First-principles data

formula; symmetry; case; theory; result
CdZn2Be2S5; P1; P on S's site; the study of a defect (r2SCAN+rVV10, along one configuration coordinate); "defect Huang-Rhys factor S 10.0; width of the acceptor-related luminescence band at room temperature 0.36 eV"
hexagonal Mg2PtGa; P6_3/mmc; (10-12)-oriented surface; DFT-r2SCAN; surface energy per unit area 1.2 J m⁻²
tetragonal Ba4Sb6O19; I4_1/amd; -; DFT-r2SCAN; bulk elastic modulus 132 GPa
monoclinic PbY2ThTe6; C2/m; -; r2SCAN+rVV10; "shear modulus G 15 GPa; Young's modulus (Y) 39 GPa"
rhombohedral Fe5V(PO4)6; R3; -; r2SCAN+U; "shear modulus G 47 GPa; Young's modulus (Y) 128 GPa"
Zr2MoMnGe2; P-4m2; -; DFT-r2SCAN; "shear modulus G 68 GPa; Young's modulus (Y) 177 GPa"
orthorhombic AgGaTeSe; I2_12_12_1; -; DFT-HSE06; "calculated minimum vertical gap between the valence and conduction bands 1.32 eV; calculated Eg^SOC 1.13 eV"
orthorhombic SnP2N4; Pna2_1; (010)-oriented surface; r2SCAN+rVV10; surface energy per unit area 1.4 J m⁻²